DFT results

Crystal & Symmetry & Case & Functional & Remark & Result \\
\hline
Al$_2$CuIr & Fm$\bar{3}$m & - & DFT (LDA) & - & lowest zone-centre optic mode frequency (negative when imaginary) 121.9 cm⁻¹ \\
Sr2TaNbF14 & Pm & - & r2SCANh & - & theoretical bandgap energy 6.5 eV \\
CdSSeZn & Pmc2$_1$ & - & DFT-r2SCAN & - & calculated density 5.006 g/cc; average nearest-neighbor distance 2.418 Å; cell length a 4.072 Å; cell length b 7.093 Å; c lattice constant 6.634 Å; average distance from the Zn site to its 4 nearest neighbors 2.403 Å \\
In$_3$Ti & I4/mmm & - & DFT-r2SCAN & - & lowest zone-centre optic mode frequency (negative when imaginary) 82.00 cm⁻¹ \\
ZrNi5 & Cmmm & +0.8% uniaxial strain along [010] & DFT-r2SCAN & without LO-TO splitting & maximum zone-center phonon frequency (no LO-TO splitting) 261 cm⁻¹ \\
CuMgSr & P4/nmm & - & DFT-PBEsol & - & DOS within ~0.2 eV of E$_F$ 0.670 states/eV per atom; polycrystalline shear modulus in the Voigt-Reuss-Hill approximation 12.55 GPa; E$_{Hill}$ 33.30 GPa; elastic stiffness coefficient c$_{11}$ 46.95 GPa; elastic stiffness coefficient c$_{12}$ 26.56 GPa; elastic stiffness coefficient c$_{13}$ 26.38 GPa \\
Al$_5$BiP$_3$Sb & R3m & - & DFT-HSE06 & doubtful: it includes the strain energy of another functional's geometry & heat of formation -0.4 eV atom⁻¹ \\
Al$_2$Ga$_2$N$_3$P & Cmm2 & - & DFT-HSE06 & without LO-TO splitting & maximum zone-center phonon frequency (no LO-TO splitting) 613 cm⁻¹ \\